{"formula": "LiAlSnS₄", "sg": "I-4", "xc": "r2SCAN meta-GGA", "lowest optical phonon at the zone centre (negative if imaginary) [cm⁻¹]": 107.3}
{"formula": "HfPtSe₃Te", "sg": "P3m1", "case": "under biaxial strain of +1.5% in the (0001) plane", "xc": "r2SCAN+D3(BJ)", "lowest optical phonon at the zone centre (negative if imaginary) [cm⁻¹]": 21.97}
{"formula": "WZn₂Ag", "sg": "P4/mmm", "xc": "PET-MAD-S 1.6 (machine-learned potential)", "lowest optical phonon at the zone centre (negative if imaginary) [cm⁻¹]": 69.98}
{"formula": "NbMoGe₄", "sg": "C2/m", "xc": "HSE06 hybrid DFT", "lowest optical phonon at the zone centre (negative if imaginary) [cm⁻¹]": 148.1}
{"formula": "InGa2Al3N6", "sg": "P3m1", "xc": "GGA-PBEsol", "lowest optical phonon at the zone centre (negative if imaginary) [cm⁻¹]": 67.47, "mean lattice thermal conductivity at 300 K [W/(m K)]": 92.71, "lattice thermal conductivity across the c axis at 300 K [W/(m K)]": 119.1, "mean lattice thermal conductivity at 300 K with a single isotope of each element [W/(m K)]": 96.23}
{"formula": "Mg₂Y₃Li", "sg": "P4/mmm", "xc": "GGA-PBEsol", "lowest optical phonon at the zone centre (negative if imaginary) [cm⁻¹]": 79.14}
{"formula": "TiMo₂", "sg": "Cmmm", "case": "cell parameters taken from TiNb₂", "xc": "PET-OMat-S (machine-learned potential)", "lowest optical phonon at the zone centre (negative if imaginary) [cm⁻¹]": 105.8}
{"formula": "MnRuRhGe", "sg": "F-43m", "xc": "HSE12", "lowest optical phonon at the zone centre (negative if imaginary) [cm⁻¹]": 196.4}
{"formula": "1T-PtTe₂", "case": "under biaxial strain of -0.8% in the (0001) plane", "xc": "SevenNet-0 (machine-learned potential)", "lowest optical phonon at the zone centre (negative if imaginary) [cm⁻¹]": 75.62}
{"formula": "Hf₂Mo", "sg": "I4/mmm", "case": "cell parameters taken from Ti₂Mo", "xc": "PET-OMat-S (machine-learned potential)", "lowest optical phonon at the zone centre (negative if imaginary) [cm⁻¹]": 127.2}
{"formula": "YScGe₂", "sg": "Amm2", "xc": "GGA-PBEsol", "lowest optical phonon at the zone centre (negative if imaginary) [cm⁻¹]": 112.0}
{"formula": "CClN", "sg": "Pmmn", "case": "at 3 gigapascals", "xc": "rVV10", "lowest optical phonon at the zone centre (negative if imaginary) [cm⁻¹]": 102.7}
{"formula": "HfTiGe₂O₈", "sg": "I-4", "xc": "GGA-PBEsol", "lowest optical phonon at the zone centre (negative if imaginary) [cm⁻¹]": 141.2, "mean electronic relative permittivity": 5.684, "long-wavelength refractive index (mean over directions)": 2.384, "birefringence (extraordinary less ordinary index)": -0.099}
{"formula": "BSeF", "sg": "P3m1", "xc": "rev-vdW-DF2", "lowest optical phonon at the zone centre (negative if imaginary) [cm⁻¹]": 203.6, "mean lattice thermal conductivity at 300 K [W/(m K)]": 15.31, "lattice thermal conductivity across the c axis at 300 K [W/(m K)]": 22.12, "mean lattice thermal conductivity at 300 K with a single isotope of each element [W/(m K)]": 15.74}
{"formula": "Cd₂Al", "sg": "Cmmm", "case": "cell parameters taken from Zn₂Al", "xc": "GGA-PBEsol", "lowest optical phonon at the zone centre (negative if imaginary) [cm⁻¹]": 107.8}
{"formula": "GaAl₂BP₄", "sg": "R3m", "case": "cell parameters taken from GaAl₂BAs₄", "xc": "GGA-PBEsol", "lowest optical phonon at the zone centre (negative if imaginary) [cm⁻¹]": 78.80}
{"formula": "Ta₂Si₃C₅", "sg": "P3m1", "case": "-1.5% uniaxial strain parallel to [0001]", "xc": "r2SCAN meta-GGA", "lowest optical phonon at the zone centre (negative if imaginary) [cm⁻¹]": 64.83}
{"formula": "NiSe₂", "sg": "P-3m1", "case": "under biaxial strain of -2.4% in the (0001) plane", "xc": "r2SCAN+D3(BJ)", "lowest optical phonon at the zone centre (negative if imaginary) [cm⁻¹]": 144.7}
{"formula": "PtAl₅", "sg": "I4/mcm", "xc": "GGA-PBEsol", "lowest optical phonon at the zone centre (negative if imaginary) [cm⁻¹]": 107.5, "resistivity from phonons at 300 K (in the basal plane) [μΩ cm]": 29.21, "resistivity from phonons at 300 K (along c) [μΩ cm]": 8.040, "electron-phonon coupling constant λ": 0.249, "electrons' mean free path at 300 K [nm]": 14.91}
{"formula": "Cu₂SiSeS₃", "sg": "P1", "xc": "GGA-PBEsol", "lowest optical phonon at the zone centre (negative if imaginary) [cm⁻¹]": 84.42}
{"formula": "ZrMoS₃Te", "sg": "P3m1", "xc": "r2SCAN+D3(BJ)", "lowest optical phonon at the zone centre (negative if imaginary) [cm⁻¹]": 24.18}
{"formula": "Ga3AlAs2Sb2", "sg": "Pmm2", "xc": "PET-OMat-S (machine-learned potential)", "lowest optical phonon at the zone centre (negative if imaginary) [cm⁻¹]": 50.83, "mean lattice thermal conductivity at 300 K [W/(m K)]": 18.34, "mean lattice thermal conductivity at 300 K with a single isotope of each element [W/(m K)]": 18.61}
{"formula": "RbKCaSnO₄", "sg": "P2/m", "case": "under biaxial strain of +1.5% in the (001) plane", "xc": "GGA-PBEsol", "lowest optical phonon at the zone centre (negative if imaginary) [cm⁻¹]": 68.72, "mean electronic relative permittivity": 3.769, "long-wavelength refractive index (mean over directions)": 1.942}
{"formula": "HfTiZnIn", "sg": "P4mm", "xc": "HSE06 hybrid DFT", "lowest optical phonon at the zone centre (negative if imaginary) [cm⁻¹]": 96.62}
{"formula": "MgCd₂ZnSe₄", "sg": "Pm", "xc": "GGA-PBEsol", "lowest optical phonon at the zone centre (negative if imaginary) [cm⁻¹]": 32.53}
{"formula": "C15 LaRh2", "sg": "Fd-3m", "xc": "vdW-DF3-opt1", "lowest optical phonon at the zone centre (negative if imaginary) [cm⁻¹]": 62.28}
{"formula": "Rb2K3AgO2Te", "sg": "Pmm2", "case": "+1% biaxial strain in the (100) plane", "xc": "r2SCAN meta-GGA", "lowest optical phonon at the zone centre (negative if imaginary) [cm⁻¹]": 51.33, "mean electronic relative permittivity": 3.203, "long-wavelength refractive index (mean over directions)": 1.790}
{"formula": "ZrNbCr4", "sg": "F-43m", "xc": "GGA-PBEsol", "lowest optical phonon at the zone centre (negative if imaginary) [cm⁻¹]": 192.0}
{"formula": "CuSi₂", "sg": "P4/mmm", "xc": "GGA-PBEsol", "lowest optical phonon at the zone centre (negative if imaginary) [cm⁻¹]": 66.16}
{"formula": "FrPtF₆", "sg": "R-3m", "case": "biaxially strained by +2% in the (0001) plane, cell otherwise fixed", "xc": "r2SCAN meta-GGA", "lowest optical phonon at the zone centre (negative if imaginary) [cm⁻¹]": 39.55}
{"formula": "Ba₃SrN₄Cl₂", "sg": "P1", "xc": "r2SCAN meta-GGA", "lowest optical phonon at the zone centre (negative if imaginary) [cm⁻¹]": 68.04}
{"formula": "ordered GaP₀.₇₅As₀.₂₅", "sg": "P3m1", "case": "under biaxial strain of +0.5% in the (11-20) plane", "xc": "GGA-PBEsol", "lowest optical phonon at the zone centre (negative if imaginary) [cm⁻¹]": 54.81}